{"formula": "(101)-oriented alpha-cristobalite SiO₂ with 4.9 Q3 Si-OH surface sites per nm²", "case": "band of the O-C stretch of CH3 bonded to O (mixed with the Hf-O stretch of O bonded to C and Hf; the higher in wavenumber of 2 such; one mode per cell) at the reacting site after the step O-Hf(OMe)3* + H2S → O-Hf(OMe)2(SH)* + MeOH (earlier: Hf(OMe)4 monomer binds at O-H and loses OMe as MeOH), cell area 1.6 nm²", "xc": "r²SCAN+rVV10", "remark": "not checked against measurements; the product may have lower forms", "absolute IR intensity A per cell (E-field perpendicular to the surface) [km/mol]": 72}